DFT results

Within DFT-PBE, Ga₂SiO₅ (Pnma, no. 62) (-3% biaxial strain in the (010) plane, other dimensions held) is found to have an energy relative to the unstrained cell of 21.19 meV/atom and a mean in-plane stress, positive in tension of -9.400 GPa.

CsBiO₃ (Pm3̄m, no. 221) (-2.4% uniaxial strain along [001]) was studied in DFT (LDA), where its energy relative to the unstrained cell equals 6.422 meV/atom and its uniaxial stress, positive in tension equals -5.308 GPa.

YLuTa₂O₈ (C2, no. 5) (+1% uniaxial strain along [010]) was studied in MACE-MPA-0 (machine-learned potential), where its energy relative to the unstrained cell equals 0.717 meV/atom and its uniaxial stress, positive in tension equals 1.880 GPa.

Within CHGNet 0.3.0 (machine-learned potential), TcN (technetium mononitride) (P6₃/mmc, no. 194) (+2.4% biaxial strain in the (0001) plane) is found to have an energy relative to the unstrained cell of 9.358 meV/atom and a mean in-plane stress, positive in tension of 5.407 GPa.

Within CHGNet 0.3.0 (machine-learned potential), MnP-type NiSi (Pnma) (+1.6% biaxial strain in the (001) plane, other dimensions held) is found to have an energy relative to the unstrained cell of 6.498 meV/atom and a mean in-plane stress, positive in tension of 5.260 GPa.

TiTa₂Nb₂N₅ (C2/m, no. 12) (+2% biaxial strain in the (010) plane) was studied in SevenNet-0 (machine-learned potential), where its energy relative to the unstrained cell equals 15.54 meV/atom and its mean in-plane stress, positive in tension equals 11.03 GPa.

Within WC, GaAl₂PAs₂ (P3m1, no. 156) (+1% biaxial strain in the (0001) plane) is found to have an energy relative to the unstrained cell of 2.234 meV/atom and a mean in-plane stress, positive in tension of 1.634 GPa.

ordered Ge₀.₅Si₀.₅O₂ (P321, no. 150) (+2% biaxial strain in the (0001) plane, other dimensions held) was studied in DFT-PBEsol, where its energy relative to the unstrained cell equals 2.612 meV/atom and its mean in-plane stress, positive in tension equals 1.327 GPa.

ZrSiO₄ (zirconium silicate) (F4̄3m, no. 216) (-1.5% biaxial strain in the (110) plane, other dimensions held) was studied in DFT-PBEsol, where its energy relative to the unstrained cell equals 7.696 meV/atom and its mean in-plane stress, positive in tension equals -3.598 GPa.

Within rigid-ion Morse (force field), rock-salt ZnO (Fm-3m) (+1.6% biaxial strain in the (001) plane) is found to have an energy relative to the unstrained cell of 4.728 meV/atom and a mean in-plane stress, positive in tension of 4.990 GPa.

Na4RuIrO6 (C2) (+0.5% uniaxial strain along [100]) was studied in MACE-MPA-0+D3(BJ) (machine-learned potential), where its energy relative to the unstrained cell equals 0.128 meV/atom and its uniaxial stress, positive in tension equals 0.723 GPa.

Within PET-OMat-S (machine-learned potential), HfPtSi2 (Pmc21) (-3.6% biaxial strain in the (010) plane) is found to have an energy relative to the unstrained cell of 25.67 meV/atom and a mean in-plane stress, positive in tension of -7.231 GPa.